monoclinic NbW3S3Se5 (Pm) was studied in GFN1-xTB (tight binding), where its bulk modulus K equals 57 GPa.

Within MACE-MPA-0+D3(BJ) (machine-learned potential), orthorhombic HfSnGe2O8 (Cmm2) (+2.25% biaxial strain parallel to (001)) is found to have a volume of 11.3 Å^3/atom.

cubic TiTaRu2 (Fm-3m) (at 12 gigapascals) was studied in DFT (LDA) (remark: doubtful), where its density of states within about 0.2 eV of the Fermi energy equals 0.742 states/eV per atom.

Within PBE+D3(BJ), Sc2Se2Te (R3m) (remark: without LO-TO splitting) is found to have an ω_max(Γ) of 279 cm-1.

Within rev-vdW-DF2, orthorhombic ordered Sn0.5Ge0.5Se (Pmn2_1) (-0.75% biaxial strain parallel to (010)) is found to have a harmonic mean of the directional hole effective masses of 0.214 m_0, an E_strained − E_unstrained of 0.866 meV per atom and an average in-plane stress (σ_xx + σ_yy)/2 (tensile > 0) of -0.665 GPa.

Within PBE0@PBE, tetragonal MgPbO2 (P4mm) is found to have a computed electronic band gap of 3.18 eV.

MnO2 (P42nm) was studied in PBEsol+U, where its total magnetic moment per atom equals 0.00 μ_B/atom.

monoclinic Ti3N2O3 (Cm) (+1% (010) biaxial strain, out-of-plane dimension fixed) was studied in DFT (r2SCAN), where its average electron effective mass equals 0.97 m_0.

Within DFT (PBEsol), trigonal PtNiAl3 (P3m1) (-1.5% (11-20) biaxial strain, out-of-plane dimension fixed) is found to have an average nearest-neighbor distance of 2.432 angstrom, a shortest bond length from Pt to its first coordination sphere of 2.461 angstrom and a longest Pt bond length in the first coordination shell of 2.812 angstrom.

Within DFT (PBE), PdPt2Te3 (Cmc21) (-2% biaxial strain in the (001) plane) (remark: doubtful) is found to have an E_strained − E_unstrained of 9.147 meV per atom.

Within DFT (PBE), orthorhombic Ga3AsSb2 (Imm2) (remark: without LO-TO splitting) is found to have an ω_max(Γ) of 239 cm-1.

tetragonal BaNbMnBi2 (I-4m2) was studied in DFT (PBEsol), where its total magnetic moment per atom equals 0.39 μ_B/atom.

Within DFT (PBEsol), Hf4VN5 (R-3m) is found to have a D_calc of 12.86 g/cm³, an average nearest-neighbor distance of 2.196 angstrom, a lattice constant a of 3.139 angstrom, a unit-cell edge length c of 37.89 angstrom and an average Hf-site bond length (6 nearest neighbors) of 2.228 angstrom.

Within DFT (PBE), monoclinic ZrO2 (P21/c) is found to have an average Zr-site bond length (7 nearest neighbors) of 2.174 angstrom.

Within PBE+U, orthorhombic V2SnO5 (Cmc2_1) is found to have a lattice constant a of 14.08 angstrom, a unit-cell parameter b of 5.009 angstrom and a unit-cell edge length c of 5.174 angstrom.

Ga2InAs3 (Imm2) was studied in DFT (PBE), where its volume equals 25.6 Å^3/atom.